Calculated properties

We ran HSE06 on r²SCAN geometries on an O atom (bonded to 2 Ga and 2 Zn; to 2 Ga and 1 Zn without the defect; 3.43 Å from the defect) at interstitial H (charge -1; as a hydroxyl; nearest metals Ga at 2.4 Å, Zn at 2.5 Å, In at 2.5 Å, Zn at 3.0 Å and In at 3.0 Å) in reduced-density amorphous InGaZnO₄ (ρ = 4.75 g cm⁻³) (remark: such values missed their lab check; a learned potential made the glass; it may ionize in a larger cell; metals trap two of the electrons, and in HSE06 such forms are almost never as stable as charge +1) and found that its nuclear quadrupole coupling constant C_Q of ¹⁷O is -2.81 MHz.
We ran optB88-vdW//r²SCAN+rVV10 on the reaction O-H* + Hf(NMe2)4 → O-Hf(NMe2)3* + HNMe2 (Hf(NMe2)4 = tetrakis(dimethylamido)hafnium) at a full inhibitor layer of hexamethyldisilazane (bound by SiMe3(NHSiMe3) + H* → SiC3H9* + SiC3H11N; 2.5 per nm²), less one molecule per cell, on non-crystalline HfO₂ with 6.7 surface OH groups per square nanometer (1.19 nm² periodic slab model) (remark: not checked against measurements; one patch of a glass that a learned potential made) and found that its final-state energy with products adsorbed, relative to reactants at infinite separation is -1.58 eV.